Computed values

With harmonic transition-state theory on RPBE//rev-vdW-DF2, we obtain for the surface reaction HCOOH_ads → COOH_ads + H_ads on Mo(110) with 10.7 × 10¹⁴ cm⁻² of preadsorbed O (surface cell area 1.12 nm²) (remark: the layer has a lower arrangement that the search missed; the barrier may be far too high, as the path may not begin at the reactant's lowest pose; counts from the reactant's rearranged layer; the top may be too high, as its layer is in a higher form than the reactant's; any barrier to entering the layer is left out) a log₁₀ of the reaction probability per gas-surface collision at 300 °C, without blocking by the layer of -10.0.
Calculations on the reaction Ru(C6H6)(chd)* → Ru(cyclo[CH2CHCHCHCHCH])(C6H6)* + H* on Ru(0001) precovered with 10.1 H per nm² (1.59 nm² cell, chd: 1,3-cyclohexadiene) with harmonic transition-state theory on RPBE//rev-vdW-DF2 (remark: the search may have missed a lower arrangement of the layer; any barrier to entering the layer is left out; may be too fast, as any rise to the separated fragments isn't counted) yield a log₁₀ of the reaction probability per gas-surface collision at 300 °C, without blocking by the layer of -16.0.